a bilayer of MoSSe (Se-Mo-S from the bottom) on MoSSe (S-Mo-Se from the bottom) in AbA BcB stacking, under a vertical pressure of 4 GPa, sites lettered from the bottom, anions in capitals | DFT-LDA (remark: not checked against measurements) | valence band edge referenced to the upper vacuum level -5.853 eV | conduction-band minimum (CBM) measured from the upper-surface vacuum level -4.832 eV
SnSSe/PtSe2 heterobilayer (top/bottom) in AbC/AcB stacking, upper layer Se-Sn-S bottom to top, stacking written from the bottom layer up, anion sites capitalized, lattice mismatch fully accommodated by strain | DFT-LDA (remark: not checked against measurements; rough, as the gap is nearly or fully closed) | valence band edge referenced to the upper vacuum level -5.685 eV | conduction-band minimum (CBM) measured from the upper-surface vacuum level -5.632 eV
an antiparallel bilayer of MgCl2 on PtS2 in AbC BaC stacking, sites lettered from the bottom, anions in capitals, strained to a common lattice | rev-vdW-DF2 (remark: not checked against measurements) | valence band edge referenced to the upper vacuum level -6.393 eV | conduction-band minimum (CBM) measured from the upper-surface vacuum level -4.674 eV
a bilayer of SnSSe (Se-Sn-S from the bottom) on SnS2 in AbC AcB stacking, sites lettered from the bottom, anions in capitals, strained to a common lattice | DFT-LDA (remark: not checked against measurements) | valence band edge referenced to the upper vacuum level -6.310 eV | conduction-band minimum (CBM) measured from the upper-surface vacuum level -5.701 eV
bilayer of WSiGeN4 (N-Ge-N-W-N-Si-N from the bottom) on WSiGeN4 (N-Si-N-W-N-Ge-N from the bottom) in AbBcBbA BaAcAaB stacking, stacking sequence read from the bottom up, capital letters denote anions | rev-vdW-DF2 with spin-orbit coupling (remark: not checked against measurements) | VBM at Γ relative to the vacuum level above -5.098 eV | share of the VBM partial charge density in layer 1 from the bottom 50 % | share of the VBM partial charge density in layer 2 from the bottom 50 % | conduction band edge at K with respect to the vacuum level above the slab -3.587 eV | CBM weight on layer 1 from the bottom 50 % | CBM weight on layer 2 from the bottom 50 %
bilayer of GaSe-type Ga2SSe (Se-Ga-Ga-S from the bottom) on GaS in AbbA BccB stacking, stacking written from the bottom layer up, anion sites capitalized, lattice mismatch fully accommodated by strain | rev-vdW-DF2 (remark: not checked against measurements) | valence band edge referenced to the upper vacuum level -6.200 eV | conduction-band minimum (CBM) measured from the upper-surface vacuum level -4.470 eV
bilayer of GaSe-type GaInS2 (S-Ga-In-S from the bottom) on HfSe2 in AbC BccB stacking, stacking written from the bottom layer up, anion sites capitalized, lattice mismatch fully accommodated by strain | rev-vdW-DF2 (remark: not checked against measurements) | valence band edge referenced to the upper vacuum level -6.025 eV | conduction-band minimum (CBM) measured from the upper-surface vacuum level -5.533 eV
In2SeTe2 monolayer, α-In2Se3 structure, selenium-indium-tellurium-indium-tellurium from the bottom, reversed state with the fourfold cation uppermost, in-plane lattice held at the polar value, polar state having the fourfold cation beneath | r²SCAN+rVV10 (remark: not checked against measurements) | VBM with respect to the top-side vacuum level (at 0.09 of the way from Γ to M) -4.770 eV | zone-center conduction-band minimum (CBM) measured from the upper-surface vacuum level -3.784 eV
a bilayer of GaSe-type Ga2SSe (S-Ga-Ga-Se from the bottom) on ZrS2 in AbC AbbA stacking, sites lettered from the bottom, anions in capitals, strained to a common lattice | rev-vdW-DF2 (remark: not checked against measurements) | valence band edge referenced to the upper vacuum level -5.971 eV | conduction-band minimum (CBM) measured from the upper-surface vacuum level -5.200 eV
AbbA CbbC stacking of GaSe-type Ga2SeTe (Te-Ga-Ga-Se from the bottom) on GaSe-type Ga2SeTe (Se-Ga-Ga-Te from the bottom), stacking sequence read from the bottom up, capital letters denote anions | DFT-LDA (remark: not checked against measurements) | valence band edge referenced to the upper vacuum level -5.485 eV | conduction-band minimum (CBM) measured from the upper-surface vacuum level -4.439 eV
bilayer of GaSe-type GaInS2 (S-In-Ga-S from the bottom) on SnS2 in AbC AccA stacking, stacking written from the bottom layer up, anion sites capitalized, lattice mismatch fully accommodated by strain | HSE06 on r²SCAN+rVV10 geometries (remark: not checked against measurements) | E_VBM − E_vac (top-side vacuum, k at 0.28 of Γ→K) -6.618 eV | share of the VBM partial charge density in layer 1 from the bottom 14 % | share of the VBM partial charge density in layer 2 from the bottom 86 % | energy of the conduction band bottom at M with the top-side vacuum level set to zero -4.538 eV | CBM weight on layer 1 from the bottom 97 % | CBM weight on layer 2 from the bottom 3 %
bilayer of GaSe-type Ga2SeTe (Te-Ga-Ga-Se from the bottom) on SnSe2 in AbC AccA stacking, stacking written from the bottom layer up, anion sites capitalized, lattice mismatch fully accommodated by strain | optB86b-vdW (remark: not checked against measurements; rough, as the gap is nearly or fully closed) | valence band edge referenced to the upper vacuum level -5.377 eV | conduction-band minimum (CBM) measured from the upper-surface vacuum level -5.377 eV
6-layer WSe2 in AbA BcB CaC BcB AbA BcB stacking, stacking sequence read from the bottom up, capital letters denote anions | HSE06 on r²SCAN+rVV10 geometries (remark: not checked against measurements) | VBM at Γ relative to the vacuum level above -5.214 eV | share of the VBM partial charge density in layer 1 from the bottom 3 % | share of the VBM partial charge density in layer 2 from the bottom 21 % | share of the VBM partial charge density in layer 3 from the bottom 39 % | share of the VBM partial charge density in layer 4 from the bottom 27 % | share of the VBM partial charge density in layer 5 from the bottom 9 %
bilayer of GaSe-type GaInS2 (S-In-Ga-S from the bottom) on ZrS2 in AbC AccA stacking, stacking written from the bottom layer up, anion sites capitalized, lattice mismatch fully accommodated by strain | rev-vdW-DF2 (remark: not checked against measurements) | valence band edge referenced to the upper vacuum level -6.217 eV | conduction-band minimum (CBM) measured from the upper-surface vacuum level -5.087 eV
bilayer of GaSe-type Ga2SeTe (Te-Ga-Ga-Se from the bottom) on ZrSe2 in AbC AccA stacking, stacking written from the bottom layer up, anion sites capitalized, lattice mismatch fully accommodated by strain | r²SCAN+rVV10 (remark: not checked against measurements; rough, as the gap is nearly or fully closed) | VBM at Γ relative to the vacuum level above -5.460 eV | share of the VBM partial charge density in layer 1 from the bottom 0.00 % | share of the VBM partial charge density in layer 2 from the bottom 100 % | energy of the conduction band bottom at M with the top-side vacuum level set to zero -5.341 eV | CBM weight on layer 1 from the bottom 99 % | CBM weight on layer 2 from the bottom 1 %
parallel CaI2 homobilayer with the stacking sequence AbC BcA, stacking sequence read from the bottom up, capital letters denote anions | HSE06 on r²SCAN+rVV10 geometries (remark: not checked against measurements) | VBM at Γ relative to the vacuum level above -7.354 eV | share of the VBM partial charge density in layer 1 from the bottom 50 % | share of the VBM partial charge density in layer 2 from the bottom 50 % | energy of the conduction band bottom at M with the top-side vacuum level set to zero -2.502 eV | CBM weight on layer 1 from the bottom 50 % | CBM weight on layer 2 from the bottom 50 %
Janus WSSe homobilayer with atomic sequence Se-W-S-S-W-Se and stacking sequence AbA BcB from bottom to top, -4% equibiaxial strain, bottom-up stacking notation, uppercase anions | DFT-LDA (remark: not checked against measurements) | valence band edge referenced to the upper vacuum level -5.038 eV | conduction-band minimum (CBM) measured from the upper-surface vacuum level -3.855 eV
parallel CdI2-type ZnBr2-on-ZrS2 bilayer in AbC BcA registry, stacking written from the bottom layer up, anion sites capitalized, lattice mismatch fully accommodated by strain | rev-vdW-DF2 with spin-orbit coupling (remark: not checked against measurements) | VBM at Γ relative to the vacuum level above -6.545 eV | share of the VBM partial charge density in layer 1 from the bottom 99 % | share of the VBM partial charge density in layer 2 from the bottom 1 % | energy of the conduction band bottom at M with the top-side vacuum level set to zero -5.392 eV | CBM weight on layer 1 from the bottom 99 % | CBM weight on layer 2 from the bottom 1 %
parallel-stacked bilayer WSi2N4 (AbBcBbA BcCaCcB), +4% equibiaxial strain, bottom-up stacking notation, uppercase anions | r²SCAN+rVV10 (remark: not checked against measurements) | VBM at Γ relative to the vacuum level above -4.717 eV | share of the VBM partial charge density in layer 1 from the bottom 97 % | share of the VBM partial charge density in layer 2 from the bottom 3 % | conduction band edge at K with respect to the vacuum level above the slab -3.603 eV | CBM weight on layer 1 from the bottom 0.00 % | CBM weight on layer 2 from the bottom 100 %
parallel-stacked bilayer MoSi2N4 (AbBcBbA BcCaCcB), 8 GPa pressure applied perpendicular to the layers, first letter is the lowest site, anion sites in capitals | r²SCAN+rVV10 (remark: not checked against measurements) | VBM at Γ relative to the vacuum level above -4.933 eV | share of the VBM partial charge density in layer 1 from the bottom 96 % | share of the VBM partial charge density in layer 2 from the bottom 4 % | conduction band edge at K with respect to the vacuum level above the slab -3.489 eV | CBM weight on layer 1 from the bottom 0.00 % | CBM weight on layer 2 from the bottom 100 %
antiparallel-stacked MgI2 bilayer in the AbC AcB configuration, stacking sequence read from the bottom up, capital letters denote anions | rev-vdW-DF2 with spin-orbit coupling (remark: not checked against measurements) | VBM at Γ relative to the vacuum level above -6.161 eV | share of the VBM partial charge density in layer 1 from the bottom 55 % | share of the VBM partial charge density in layer 2 from the bottom 45 % | energy of the conduction band bottom at M with the top-side vacuum level set to zero -3.010 eV | CBM weight on layer 1 from the bottom 36 % | CBM weight on layer 2 from the bottom 64 %
bilayer of H-MoSeTe (Se-Mo-Te from the bottom) on H-MoSeTe (Te-Mo-Se from the bottom) in AbA BcB stacking, stacking sequence read from the bottom up, capital letters denote anions | rev-vdW-DF2 with spin-orbit coupling (remark: not checked against measurements) | VBM at Γ relative to the vacuum level above -4.381 eV | share of the VBM partial charge density in layer 1 from the bottom 47 % | share of the VBM partial charge density in layer 2 from the bottom 53 % | conduction band edge at a fraction 0.58 of the path from Γ to K with respect to the vacuum level above the slab -3.786 eV | CBM weight on layer 1 from the bottom 65 % | CBM weight on layer 2 from the bottom 35 %
bilayer of PtSSe (S-Pt-Se from the bottom) on PtSSe (Se-Pt-S from the bottom) in AcB AcB stacking, stacking sequence read from the bottom up, capital letters denote anions | rev-vdW-DF2 with spin-orbit coupling (remark: not checked against measurements) | E_VBM − E_vac (top-side vacuum, k at 0.21 of Γ→K) -4.957 eV | share of the VBM partial charge density in layer 1 from the bottom 50 % | share of the VBM partial charge density in layer 2 from the bottom 50 % | conduction band edge at a fraction 0.86 of the path from Γ to K with respect to the vacuum level above the slab -4.550 eV | CBM weight on layer 1 from the bottom 50 % | CBM weight on layer 2 from the bottom 50 %
a parallel bilayer of H-WTe2 on ZrS2 in AbC BcB stacking, sites lettered from the bottom, anions in capitals, strained to a common lattice | HSE06 on r²SCAN+rVV10 geometries (remark: not checked against measurements; rough, as the gap is nearly or fully closed) | K-point valence band edge referenced to the upper vacuum level -5.070 eV | share of the VBM partial charge density in layer 1 from the bottom 0.00 % | share of the VBM partial charge density in layer 2 from the bottom 100 % | energy of the conduction band bottom at M with the top-side vacuum level set to zero -5.056 eV | CBM weight on layer 1 from the bottom 98 % | CBM weight on layer 2 from the bottom 2 %
bilayer of α-In2Se3-type In2Te3 (fourfold side down) in AbBcA CaAbC stacking, stacking sequence read from the bottom up, capital letters denote anions | rev-vdW-DF2 with spin-orbit coupling (remark: not checked against measurements; rough, as the gap is nearly or fully closed; a layer's own planes slip at some shifts, so it may keep its form only by symmetry) | VBM at Γ relative to the vacuum level above -5.473 eV | share of the VBM partial charge density in layer 1 from the bottom 73 % | share of the VBM partial charge density in layer 2 from the bottom 27 % | EC − E_vac (vacuum above, CBM at k = Γ + 0.95(M − Γ)) -5.479 eV | CBM weight on layer 1 from the bottom 85 % | CBM weight on layer 2 from the bottom 15 %
a bilayer of SnSSe (S-Sn-Se from the bottom) on SnSSe (Se-Sn-S from the bottom) in AcB AcB stacking, sites lettered from the bottom, anions in capitals | DFT-LDA (remark: not checked against measurements) | valence band edge referenced to the upper vacuum level -6.136 eV | conduction-band minimum (CBM) measured from the upper-surface vacuum level -5.350 eV
parallel bilayer of H-WTe2 on GaS in AbbA BcB stacking, stacking written from the bottom layer up, anion sites capitalized, lattice mismatch fully accommodated by strain | optB86b-vdW (remark: not checked against measurements) | valence band edge referenced to the upper vacuum level -4.894 eV | conduction-band minimum (CBM) measured from the upper-surface vacuum level -3.897 eV
an NbOI2-type monolayer of NbOI2, at +4% strain along the metal-oxygen chain axis with the other axis held, relaxed from a polar start | r2SCAN meta-GGA (remark: not checked against measurements) | valence band edge referenced to the upper vacuum level -5.528 eV | conduction-band minimum (CBM) measured from the upper-surface vacuum level -4.058 eV
5-layer stack of InSe in AbbA BccB CaaC BccB CaaC stacking, stacking sequence read from the bottom up, capital letters denote anions | optB86b-vdW (remark: not checked against measurements) | valence band edge referenced to the upper vacuum level -5.565 eV | conduction-band minimum (CBM) measured from the upper-surface vacuum level -4.971 eV
antiparallel bilayer of GaSe-type AlS in AbbA BaaB stacking, stacking sequence read from the bottom up, capital letters denote anions | r²SCAN+rVV10 (remark: not checked against measurements) | E_VBM − E_vac (top-side vacuum, k at 0.27 of Γ→K) -6.226 eV | share of the VBM partial charge density in layer 1 from the bottom 50 % | share of the VBM partial charge density in layer 2 from the bottom 50 % | energy of the conduction band bottom at M with the top-side vacuum level set to zero -4.146 eV | CBM weight on layer 1 from the bottom 50 % | CBM weight on layer 2 from the bottom 50 %
parallel-stacked bilayer CdBr2 (AbC AbC), stacking sequence read from the bottom up, capital letters denote anions | HSE06 on r²SCAN+rVV10 geometries (remark: not checked against measurements) | VBM at Γ relative to the vacuum level above -7.985 eV | share of the VBM partial charge density in layer 1 from the bottom 50 % | share of the VBM partial charge density in layer 2 from the bottom 50 % | zone-center conduction-band minimum (CBM) measured from the upper-surface vacuum level -3.679 eV | CBM weight on layer 1 from the bottom 50 % | CBM weight on layer 2 from the bottom 50 %
bilayer of boron phosphide on WSSe (Se-W-S from the bottom) in AbA Bc stacking, stacking written from the bottom layer up, anion sites capitalized, lattice mismatch fully accommodated by strain | DFT-LDA (remark: not checked against measurements) | valence band edge referenced to the upper vacuum level -5.367 eV | conduction-band minimum (CBM) measured from the upper-surface vacuum level -4.632 eV